{"compound": "GaN/In0.3125Al0.25Ga0.4375N on In0.3125Al0.25Ga0.4375N(10−10)", "method": "HSE06+SOC", "electron barrier from the first layer into the second [eV]": -0.353, "calculated first layer's gap [eV]": 2.77, "calculated second layer's gap [eV]": 2.58}
{"compound": "junction between KSb₀.₂₅Ta₀.₇₅O₃ and SrSnO₃ (substrate: PrScO₃(001))", "method": "a dielectric-dependent hybrid+SOC", "remark": "this method failed a lab check: barrier for electrons", "electron barrier from the first layer into the second [eV]": 0.0521}
{"compound": "junction between GaSb and In₀.₈₁₂₅Al₀.₀₆₂₅Ga₀.₁₂₅As (substrate: InAs(001))", "method": "HSE06+SOC", "electron barrier from the first layer into the second [eV]": -0.829, "hole barrier from the first layer into the second [eV]": 0.579, "calculated first layer's gap [eV]": 0.610, "calculated second layer's gap [eV]": 0.360}
{"compound": "junction between Mg₀.₈₇₅Hg₀.₁₂₅S and Zn₀.₉₃₇₅Hg₀.₀₆₂₅Se (substrate: GaAs(001))", "method": "HSE06+SOC", "electron barrier from the first layer into the second [eV]": -0.123, "hole barrier from the first layer into the second [eV]": -1.22, "calculated first layer's gap [eV]": 3.42, "calculated second layer's gap [eV]": 2.07}
{"compound": "junction between GaSb and In₀.₅Al₀.₅As₀.₈₁₂₅Sb₀.₁₈₇₅ (substrate: GaSb(001))", "method": "HSE06+SOC", "electron barrier from the first layer into the second [eV]": -0.287, "hole barrier from the first layer into the second [eV]": 0.592, "calculated first layer's gap [eV]": 0.589, "calculated second layer's gap [eV]": 0.895}
{"compound": "junction between Ge and In₀.₃₇₅Al₀.₂₅Ga₀.₃₇₅As₀.₂₅P₀.₇₅ (substrate: Ge(110))", "method": "HSE06+SOC", "remark": "this method failed a lab check: barrier for electrons", "electron barrier from the first layer into the second [eV]": 0.306}
{"compound": "In0.4375Ga0.5625As/Al0.1875Ga0.8125As on GaAs(001)", "method": "HSE06+SOC", "electron barrier from the first layer into the second [eV]": 0.480, "hole barrier from the first layer into the second [eV]": 0.269, "calculated first layer's gap [eV]": 0.784, "calculated second layer's gap [eV]": 1.53}
{"compound": "junction between ZnSe and ZnTe (substrate: ZnSe₀.₅Te₀.₅(001))", "method": "HSE06+SOC", "electron barrier from the first layer into the second [eV]": 0.867, "hole barrier from the first layer into the second [eV]": -0.895, "calculated first layer's gap [eV]": 2.05, "calculated second layer's gap [eV]": 2.02, "expt.": "the interface of ZnSe with ZnTe: valence band offset = 1 eV (ZnTe's edge is the higher, approximate value, p-type heterojunction)"}
{"compound": "junction between ZnTe0.75Se0.25 and MgSe0.8125S0.1875 (substrate: ZnTe0.75Se0.25(001))", "method": "HSE06+SOC", "electron barrier from the first layer into the second [eV]": 0.0118, "hole barrier from the first layer into the second [eV]": 1.65, "calculated first layer's gap [eV]": 1.87, "calculated second layer's gap [eV]": 3.52}
{"compound": "junction between Al₀.₆₈₇₅Ga₀.₃₁₂₅As₀.₅P₀.₅ and Al₀.₀₆₂₅Ga₀.₉₃₇₅As₀.₂₅P₀.₇₅ (substrate: GaP(110))", "method": "HSE06+SOC", "electron barrier from the first layer into the second [eV]": 0.395, "hole barrier from the first layer into the second [eV]": -0.160, "calculated first layer's gap [eV]": 1.71, "calculated second layer's gap [eV]": 1.95}
{"compound": "junction between NaTaO₃ and YScO₃ (substrate: SrTiO₃(001))", "method": "a dielectric-dependent hybrid+SOC", "remark": "this method failed a lab check: barrier for electrons", "electron barrier from the first layer into the second [eV]": 2.67}
{"compound": "junction between In₀.₈₁₂₅Ga₀.₁₈₇₅As₀.₈₇₅P₀.₁₂₅ and GaP₀.₂₅As₀.₇₅ (substrate: AlP₀.₅₆₂₅Sb₀.₄₃₇₅(001))", "method": "HSE06+SOC", "electron barrier from the first layer into the second [eV]": 0.529, "hole barrier from the first layer into the second [eV]": 0.0860, "calculated first layer's gap [eV]": 0.559, "calculated second layer's gap [eV]": 1.17}
{"compound": "junction between β-Ga₁.₅In₀.₅O₃ and β-Ga₂O₃ (substrate: β-Al₀.₂₅In₀.₂₅Ga₁.₅O₃(001))", "method": "a dielectric-dependent hybrid+SOC", "electron barrier from the first layer into the second [eV]": 0.273, "calculated first layer's gap [eV]": 4.58, "calculated second layer's gap [eV]": 4.90}
{"compound": "Al0.25Ga0.75P/GaP on GaP(001)", "method": "HSE06+SOC", "electron barrier from the first layer into the second [eV]": 0.139, "hole barrier from the first layer into the second [eV]": -0.147, "calculated first layer's gap [eV]": 2.23, "calculated second layer's gap [eV]": 2.22}
{"compound": "junction between InP0.5625As0.4375 and Ga0.25In0.75As (substrate: InP0.5625As0.4375(110))", "method": "HSE06+SOC", "electron barrier from the first layer into the second [eV]": -0.225, "hole barrier from the first layer into the second [eV]": -0.227, "calculated first layer's gap [eV]": 0.875, "calculated second layer's gap [eV]": 0.423}
{"compound": "junction between Ge₀.₃₁₂₅Si₀.₆₈₇₅ and Ge₀.₆₂₅Si₀.₃₇₅ (substrate: Si₀.₅Ge₀.₅(110))", "method": "HSE06+SOC", "electron barrier from the first layer into the second [eV]": 0.161, "hole barrier from the first layer into the second [eV]": -0.256, "calculated first layer's gap [eV]": 0.997, "calculated second layer's gap [eV]": 0.902}